Computed values

1. BaHfV2O8 (P-3m1), W replacing vanadium, 1 of 6 replaced: DFT (r2SCAN) (remark: doubtful) substitution energy E_sub 2.25 eV
2. Ti2ZnN (P63/mmc), Sb replacing Zn, 1 of 8 replaced: rev-vdW-DF2 (remark: doubtful: it includes the strain energy of another functional's geometry) substitution energy E_sub -1.17 eV
3. YZr4Ru5 (P4/mmm), Hf replacing Y, 1 of 4 replaced: rev-vdW-DF2 (remark: doubtful: it includes the strain energy of another functional's geometry) substitution energy E_sub -0.67 eV
4. orthorhombic CuGeO3 (Pmma), Cl substituting for O (3-fold site), 1 in 24: MACE-MPA-0+D3(BJ) (machine-learned potential) (remark: not the ground state) substitution energy E_sub 1.19 eV
5. WMoRu3Co3 (P-6m2), Fe replacing Ru, 1 of 9 replaced: r²SCAN+rVV10 substitution energy E_sub 0.63 eV
6. TiTaC2 (I41/amd), Si replacing C, 1 of 16 replaced: r²SCAN-L (remark: doubtful: it includes the strain energy of another functional's geometry) substitution energy E_sub 3.85 eV
7. HfZrIr6 (P4/mmm), W replacing Zr, 1 of 4 replaced: DFT (r2SCAN) substitution energy E_sub 1.27 eV
8. OsOCl2 (Immm), F replacing O, 1 of 9 replaced: r²SCAN+D3(BJ) (remark: doubtful) substitution energy E_sub -0.11 eV
9. L12 TiPd3 (Pm-3m), Co substituting for Pd, 1 in 24: OFR2 (remark: doubtful: it includes the strain energy of another functional's geometry) substitution energy E_sub 0.62 eV
10. SnGe2Si7 (Imm2), Ga replacing Si (site 4 of 7), 1 of 35 replaced: DFT (r2SCAN) (remark: doubtful) substitution energy E_sub 0.24 eV
11. Ba3ScZr2O9 (P-3m1), Ca replacing Ba (site 2 of 2), 1 of 6 replaced: rev-vdW-DF2 (remark: doubtful: it includes the strain energy of another functional's geometry) substitution energy E_sub 0.84 eV
12. Ba2CuGa7 (C222), Sn substituting for Ga (site 1 of 5), 1 in 21: OFR2 (remark: doubtful: it includes the strain energy of another functional's geometry) substitution energy E_sub 0.15 eV
13. Mn3Si (P4/mmm), Bi replacing Si, 1 of 8 replaced: DFT (PBEsol) (remark: doubtful) substitution energy E_sub 4.49 eV
14. CrTi2NbN4 (P2/m), Hf replacing Nb, 1 of 4 replaced: DFT (PBEsol) substitution energy E_sub -1.27 eV
15. WGe2 (I4/mmm), Au replacing W, 1 of 9 replaced: DFT (PBEsol) substitution energy E_sub 2.10 eV
16. Ni2B (I4/mcm), In replacing B, 1 of 8 replaced: hybrid DFT (HSE06) substitution energy E_sub 3.50 eV
17. Ti3Ni4 (R-3), Pb replacing Ti, 1 of 12 replaced: DFT (r2SCAN) (remark: doubtful: the cells may differ in a second way, such as a distortion that only some of them made, so their differences needn't come from the stated change) substitution energy E_sub 1.25 eV
18. Mn (Fm-3m), substitutional Fe dopant, 1 of 27 replaced: MACE-MPA-0 (machine-learned potential) substitution energy E_sub -0.03 eV
19. L12 AuCu3, Al replacing Cu, 1 of 24 replaced: r²SCAN+rVV10+SOC (remark: doubtful: it includes the strain energy of another functional's geometry) substitution energy E_sub -0.79 eV
20. Ca6YSe8 (I4/mmm), Ta replacing Ca, 1 of 12 replaced: rev-vdW-DF2 (remark: doubtful: it includes the strain energy of another functional's geometry) substitution energy E_sub 2.32 eV
21. Ti3TaIn2 (P4/mmm), Nb replacing Ta, 1 of 4 replaced: DFT (PBEsol) substitution energy E_sub -0.08 eV
22. KZn4P3 (R-3m), Hg replacing Zn (4-fold site), 1 of 16 replaced: DFT (r2SCAN) substitution energy E_sub 0.97 eV
23. Pb2SnSe3 (P2/m), S replacing Se (site 3 of 4), 1 of 12 replaced: DFT (PBEsol) substitution energy E_sub 0.00 eV
24. Ba2In2O5 (C2/c), Zn replacing In, 1 of 8 replaced: DFT (r2SCAN) substitution energy E_sub 1.91 eV